Computed values

α-cristobalite SiO2(101) with 4.9 Si-CH3 per nm²; r2SCAN+rVV10 (remark: a thin slab's edges, which may be those of its other face); valence band edge energy on the absolute vacuum scale -7.33 eV
low-density a-InGaZnO4 (ρ = 5.53 g/cm³), O atom (of a hydroxyl; neighbours Zn at 1.91 Å (which has 4 O), Zn at 1.97 Å (3 O); H at 1.002 Å; 1.0 Å from the defect) at interstitial H (charge -1; as a hydroxyl; nearest metals Zn at 2.4 Å, Zn at 2.5 Å, Zn at 2.7 Å, In at 3.2 Å and Ga at 3.3 Å); DFT (r2SCAN) (remark: not checked against measurements; a learned potential made the glass; it may ionize in a larger cell; metals trap two of the electrons, and in HSE06 such forms are almost never as stable as charge +1; includes a lasting rearrangement of the glass; without the cell's charged background, about 0.2 eV higher per unit of positive charge; with the core hole its sign may differ); initial-state O 1s core-level shift (CLS) from the mean O binding energy in the defect-free film 0.10 eV; initial-state O 1s core-level binding energy shift relative to the same atom in the defect-free structure 0.41 eV
monoclinic HfO2, Si–H defect pair (Si_Hf–H_i), charge +1, C1 symmetry, local vibrational mode: the 6th highest of 6, a bend or wag of H across its bond to O; DFT (r2SCAN) (remark: may lie within the host's longitudinal optical band); wave number within the harmonic approximation 842 cm^-1; harmonic frequency ω with an O atom 0.99 Å away from the defect's H labeled as ¹⁸O instead of ¹⁶O 837 cm^-1